{"formula": "nitrogen diffusion along the CSL heterointerface of Cu(111) and Ti(0001)", "case": "near-coincidence match 4:3, rotated through 30°, Ti layer strained in plane by -0.6% and -0.6%", "xc": "DFT-r2SCAN", "remark": "this method missed its lab check; an idealized interface; the defect probably lies lower away from the interface", "interstitial N migration energy along [-101] [eV]": 0.20, "interstitial N migration energy along [1-21] [eV]": 0.20}
{"formula": "boundary diffusion of N in hcp Ru along the (10-13)[1-210] symmetric tilt boundary", "xc": "DFT-PBEsol", "remark": "the same calculation in r2SCAN missed its lab check", "interstitial N migration energy along [1-210] [eV]": 1.42, "interstitial N migration energy along [30-3-2] [eV]": 2.28}